Computed values

According to rVV10, CdI2-type GeI2 (-0.75% biaxial strain parallel to (0001)) (remark: without LO-TO splitting) has a highest phonon wavenumber at q = 0 (without LO–TO splitting) of 165 1/cm. At the PET-OMat-S (machine-learned potential) level, the barium calcium sulfide BaCa2S3 in Immm, No. 71 (remark: without LO-TO splitting) shows a highest phonon wavenumber at q = 0 (without LO–TO splitting) of 245 1/cm.